MnPtSb (F-43m, cubic) by LDA → net magnetic moment μ 1.33 μ_B/atom; vs experimental value: saturation moment per atom = 1.32 μB (ground state)
D03 Mn₃Ge by PBEsol (remark: doubtful) → net magnetic moment μ 0.26 μ_B/atom; vs experimental value: Mn3Ge (D0_22, I4/mmm): saturation moment per atom = 0.23 μB (298 K, composition Mn3.4Ge)
NiFe (Pmma, orthorhombic), (001) surface plane, 4.3 Å thick film by PBEsol → net magnetic moment μ 1.77 μ_B/atom
CoPdNi, (11-20) surface slab, approximately 8 Å thick, with In on the outermost Pd sites by PW91 → net magnetic moment μ 0.85 μ_B/atom
Nd₃InN (Pm-3m, cubic) by r²SCAN+rVV10 → net magnetic moment μ 2.13 μ_B/atom
PdNi₅ (P2/m, monoclinic), (001) surface plane, 12.2 Å thick film by vdW-DF-cx → net magnetic moment μ 0.63 μ_B/atom
FeAg (P4/mmm) by LDA → net magnetic moment μ 1.41 μ_B/atom
CoSbO₄ (I-4m2, tetragonal) by PBE (remark: doubtful) → net magnetic moment μ 0.17 μ_B/atom
Fe₂PtNi (Pmmm, orthorhombic), (110) surface plane, 6.3 Å thick film by LDA → net magnetic moment μ 1.65 μ_B/atom
Co (Fm-3m), (111) surface, 8.1 Å film by PBE → net magnetic moment μ 1.68 μ_B/atom
CoFe, (110) surface slab, approximately 10 Å thick, with Al on the outermost Fe sites by r2SCAN → net magnetic moment μ 1.62 μ_B/atom
TiBrCl (P4/nmm), (100) surface, 9.2 Å film by HSE06 → net magnetic moment μ 0.67 μ_B/atom
CoPd (R-3m), (10-10) surface, 3.8 Å film by PBEsol → net magnetic moment μ 1.14 μ_B/atom
VRh₂Sn (I4/mmm, tetragonal) by r2SCAN → net magnetic moment μ 0.41 μ_B/atom
LiCrPBr (P3m1, trigonal), (11-20) surface plane, 5.3 Å thick film by PBE → net magnetic moment μ 0.75 μ_B/atom
CoCrS₂Br₂ (Pmm2, orthorhombic), two-dimensional (2D) nanosheet, 2-layer by LDA → net magnetic moment μ 0.49 μ_B/atom
ZrFe₆Ge₆ (P6/mmm, hexagonal) by PBEsol → net magnetic moment μ 0.62 μ_B/atom
L12 FeNi3 (Pm-3m) by r2SCAN → net magnetic moment μ 1.32 μ_B/atom; vs experimental value: saturation moment per atom = 1.22 μB (single crystal, 300 K, atomically ordered, volume magnetization)
Heusler MnNi2Sb (Fm-3m), (110) surface, 4.2 Å film by PBE → net magnetic moment μ 1.19 μ_B/atom
Cu3Au-type MnPt₃, (111) surface plane, 11.2 Å thick film by PBEsol → net magnetic moment μ 1.10 μ_B/atom
Mn₃Ni₆InGa₂ (P-3m1, trigonal), (10-10) surface plane, 3.6 Å thick film by PBE → net magnetic moment μ 1.13 μ_B/atom
CuSiO₃ (Cm, monoclinic) by HSE06 → net magnetic moment μ 0.20 μ_B/atom
TiVO₄ (Cmcm, orthorhombic) by PBE → net magnetic moment μ 0.16 μ_B/atom
ScVSi₄, (110) surface slab, around 8 Å in thickness, indices relative to the ordered structure's axes, outermost Sc exchanged for La by LDA (remark: doubtful: the cells may differ in a second way, such as a distortion that only some of them made, so their differences needn't come from the stated change) → net magnetic moment μ 0.00 μ_B/atom
MnFe₂ (P-3m1, trigonal) by PBE → net magnetic moment μ 1.66 μ_B/atom
Fe₃Sn (Fm-3m, cubic), (110) surface plane, 4.2 Å thick film by PBEsol → net magnetic moment μ 1.77 μ_B/atom
Ti2Cl3I3 (Pm) by r2SCAN → net magnetic moment μ 0.00 μ_B/atom
Ru₂RhCo₂ (R3m, rhombohedral) by PBEsol (remark: doubtful) → net magnetic moment μ 0.42 μ_B/atom
NiP₂SnSe₆ (C2, monoclinic), two-dimensional (2D) nanosheet, 1 layer thick by rev-vdW-DF2 → net magnetic moment μ 0.20 μ_B/atom
H2NiO2 (P-3m1), sheet, 4 layers by rev-vdW-DF2 → net magnetic moment μ 0.40 μ_B/atom
NiPt (P-6m2, hexagonal) by r2SCAN → net magnetic moment μ 0.57 μ_B/atom; vs experimental value: NiPt (disordered, Fm-3m): saturation moment per atom = 0.25 μB (disordered, vibrating sample magnetometer)
Rb2OsBr6 (Fm-3m), (111) surface, 6.0 Å film by PBEsol → net magnetic moment μ 0.22 μ_B/atom